formula	symmetry	functional	result
La₂SnO₂	#139	r2SCAN	second-order elastic constant C11 114 GPa; second-order elastic constant C12 37.7 GPa; second-order elastic constant C13 34.1 GPa; second-order elastic constant C33 80.6 GPa; second-order elastic constant C44 23.5 GPa; second-order elastic constant C66 51.0 GPa
Sn₂SiS₄	#14	r²SCAN+rVV10	second-order elastic constant C44 15.2 GPa; second-order elastic constant C55 12.8 GPa; second-order elastic constant C66 14.2 GPa; second-order elastic constant C15 -0.7 GPa; second-order elastic constant C25 0.8 GPa; second-order elastic constant C35 -5.9 GPa
C₁₃H₁₃NO₂S	#4	r²SCAN+rVV10	second-order elastic constant C44 2.9 GPa; second-order elastic constant C55 4.4 GPa; second-order elastic constant C66 7.0 GPa; second-order elastic constant C15 -0.1 GPa; second-order elastic constant C25 0.1 GPa; second-order elastic constant C35 0.6 GPa
Hf₃SnB	#63	r2SCAN	second-order elastic constant C11 226 GPa; second-order elastic constant C12 93.3 GPa; second-order elastic constant C13 80.9 GPa; second-order elastic constant C22 180 GPa; second-order elastic constant C23 78.3 GPa; second-order elastic constant C33 289 GPa